{"formula": "RuRhAl", "sg": "I4mm", "case": "on the lattice of RuCuAl", "xc": "PBEsol", "electronic density of states near the Fermi level (within about 0.2 eV) [states/eV per atom]": 1.431, "average electron speed at the Fermi level [10⁵ m/s]": 2.150}
{"formula": "ZrTaB2", "sg": "P4/mmm", "xc": "PBE", "electronic density of states near the Fermi level (within about 0.2 eV) [states/eV per atom]": 0.323, "average electron speed at the Fermi level [10⁵ m/s]": 7.570}
{"formula": "K2ZrWO6", "sg": "P4/mmm", "case": "at 12 GPa", "xc": "PBEsol", "electronic density of states near the Fermi level (within about 0.2 eV) [states/eV per atom]": 0.109}
{"formula": "SbGa2AlN4", "sg": "P-42m", "xc": "PBE", "electronic density of states near the Fermi level (within about 0.2 eV) [states/eV per atom]": 0.224}
{"formula": "TiTaGe2", "sg": "Pmm2", "xc": "PBEsol", "electronic density of states near the Fermi level (within about 0.2 eV) [states/eV per atom]": 0.449, "average electron speed at the Fermi level [10⁵ m/s]": 6.078}
{"formula": "SbTaAs2Cl2", "sg": "P3m1", "xc": "r2SCAN+rVV10", "electronic density of states near the Fermi level (within about 0.2 eV) [states/eV per atom]": 0.745}
{"formula": "B2 MgAg", "case": "-1.5% biaxial strain in the (111) plane", "xc": "PBE", "electronic density of states near the Fermi level (within about 0.2 eV) [states/eV per atom]": 0.282, "average electron speed at the Fermi level [10⁵ m/s]": 12.90}
{"formula": "CaHfNi4Si4", "sg": "C2/m", "case": "+2% uniaxial strain along [100]", "xc": "PW91", "electronic density of states near the Fermi level (within about 0.2 eV) [states/eV per atom]": 0.649}
{"formula": "CuIrNiAl", "sg": "R3m", "xc": "LDA", "electronic density of states near the Fermi level (within about 0.2 eV) [states/eV per atom]": 0.758}
{"formula": "Pb3Ge3Si4", "sg": "Imm2", "xc": "r2SCAN", "electronic density of states near the Fermi level (within about 0.2 eV) [states/eV per atom]": 0.184}
{"formula": "Ta3SiC4", "sg": "P-43m", "xc": "MS2", "electronic density of states near the Fermi level (within about 0.2 eV) [states/eV per atom]": 0.516}
{"formula": "ordered Hf0.25Ti0.75Si", "sg": "Pmmm", "xc": "PW91", "electronic density of states near the Fermi level (within about 0.2 eV) [states/eV per atom]": 0.551}
{"formula": "Zr2CN", "sg": "R-3m", "case": "+3% biaxial strain in the (0001) plane, other dimensions held", "xc": "LAK", "electronic density of states near the Fermi level (within about 0.2 eV) [states/eV per atom]": 0.252, "average electron speed at the Fermi level [10⁵ m/s]": 8.204}
{"formula": "Pb2ZnTe3", "sg": "P-3m1", "xc": "vdW-DF-cx", "remark": "doubtful", "electronic density of states near the Fermi level (within about 0.2 eV) [states/eV per atom]": 0.050}
{"formula": "Cu", "xc": "PBEsol", "electronic density of states near the Fermi level (within about 0.2 eV) [states/eV per atom]": 0.298, "average electron speed at the Fermi level [10⁵ m/s]": 10.86}
{"formula": "ordered Zr0.5Ti0.5N", "sg": "R-3m", "case": "-1% biaxial strain in the (0001) plane", "xc": "LAK", "electronic density of states near the Fermi level (within about 0.2 eV) [states/eV per atom]": 0.356}
{"formula": "rutile-type IrO2", "case": "+1% uniaxial strain along [001]", "xc": "SCAN", "electronic density of states near the Fermi level (within about 0.2 eV) [states/eV per atom]": 0.469, "E_strain [meV atom⁻¹]": 1.854, "applied uniaxial stress (σ > 0 for tension) [GPa]": 5.499}
{"formula": "Pb3Sn", "sg": "P-4m2", "xc": "r2SCAN", "electronic density of states near the Fermi level (within about 0.2 eV) [states/eV per atom]": 0.214}
{"formula": "PbSiBi2", "sg": "R3m", "xc": "PBE", "electronic density of states near the Fermi level (within about 0.2 eV) [states/eV per atom]": 0.413, "average electron speed at the Fermi level [10⁵ m/s]": 5.882}
{"formula": "SmLuCl6", "sg": "P-6", "xc": "PBEsol", "electronic density of states near the Fermi level (within about 0.2 eV) [states/eV per atom]": 1.073, "spin polarisation of the electronic states near the Fermi level [%]": 99.98, "largest local magnetic moment (spin contribution) [μB]": 5.079}
{"formula": "half-Heusler MgNiBi", "case": "at 1 GPa", "xc": "LDA", "electronic density of states near the Fermi level (within about 0.2 eV) [states/eV per atom]": 0.485, "average electron speed at the Fermi level [10⁵ m/s]": 6.597}
{"formula": "C15 TaCo2", "sg": "Fd-3m", "case": "on the lattice of ZrCo2", "xc": "revTPSS", "electronic density of states near the Fermi level (within about 0.2 eV) [states/eV per atom]": 1.385, "spin polarisation of the electronic states near the Fermi level [%]": -29.73, "largest local magnetic moment (spin contribution) [μB]": 0.458}
{"formula": "antifluorite Mg2Sn", "sg": "Fm-3m", "xc": "PBE+rVV10L", "electronic density of states near the Fermi level (within about 0.2 eV) [states/eV per atom]": 0.103}
{"formula": "Ti", "sg": "Im-3m", "xc": "optB88-vdW", "electronic density of states near the Fermi level (within about 0.2 eV) [states/eV per atom]": 2.234, "average electron speed at the Fermi level [10⁵ m/s]": 3.055}
{"formula": "SnSeTe", "case": "sheet", "xc": "PBE", "electronic density of states near the Fermi level (within about 0.2 eV) [states/eV per atom]": 0.744}
{"formula": "Sn2CGe", "sg": "R3m", "xc": "LAK", "electronic density of states near the Fermi level (within about 0.2 eV) [states/eV per atom]": 0.142}
{"formula": "Ni4AlSi", "sg": "P-6m2", "case": "on the lattice of Ni4InSi", "xc": "revTPSS", "electronic density of states near the Fermi level (within about 0.2 eV) [states/eV per atom]": 0.613}
{"formula": "ZnSe2", "sg": "P63/mmc", "xc": "revPBE+D3(BJ)", "remark": "doubtful", "electronic density of states near the Fermi level (within about 0.2 eV) [states/eV per atom]": 0.621}
{"formula": "PdNi3Ge2Si2", "sg": "Pm", "case": "+1.6% biaxial strain in the (100) plane", "xc": "LDA", "electronic density of states near the Fermi level (within about 0.2 eV) [states/eV per atom]": 0.296, "avg. in-plane stress (+ = tension) [GPa]": 3.488}
{"formula": "Mn3GaN", "sg": "Pm-3m", "xc": "r2SCAN", "electronic density of states near the Fermi level (within about 0.2 eV) [states/eV per atom]": 0.558, "spin polarisation of the electronic states near the Fermi level [%]": -25.80, "largest local magnetic moment (spin contribution) [μB]": 3.572, "observed": "ordered moment 2.34 μB (cubic, for Mn, 4.2 K)"}
{"formula": "LaIn3", "sg": "Pm-3m", "xc": "PBEsol", "electronic density of states near the Fermi level (within about 0.2 eV) [states/eV per atom]": 0.527, "isotropic shear modulus μ (Hill approximation) [GPa]": 32.96, "Hill Young's modulus E_H [GPa]": 83.27, "C11 [GPa]": 97.56, "C12 [GPa]": 39.06, "C44 [GPa]": 35.70}
{"formula": "Ag", "xc": "LDA", "electronic density of states near the Fermi level (within about 0.2 eV) [states/eV per atom]": 0.251, "average electron speed at the Fermi level [10⁵ m/s]": 14.75, "isotropic shear modulus μ (Hill approximation) [GPa]": 39.58, "Hill Young's modulus E_H [GPa]": 108.2, "C11 [GPa]": 160.9, "C12 [GPa]": 123.0, "observed": "shear modulus 27 GPa, Young's modulus 83 GPa (polycrystal, annealed, commercial purity), C11 120 GPa (fcc, single crystal, 298 K), C12 93.4 GPa (A1, single crystal, 298 K, adiabatic)"}